According to PBE0-D3(BJ) on r2SCAN+rVV10 geometries, one Ne atom in a-Si:H (10% H, H12Si108 cell) (remark: not checked against measurements; a learned potential made the glass) has a solution energy E_sol at the lowest-energy site (gas-phase reference, negative = bound, median over 5 simulation cells) of 0.03 eV. According to PBEsol, a 4-atom Ni cluster on bare β-Si3N4(0001) (unreacted with the surface) (remark: the same calculation in r2SCAN+rVV10 missed its lab check; an atom lies within the surface; the surface is metastable, as it has a lower form) has an energy of the heaped or upright form less the flat-lying form of 1.07 eV.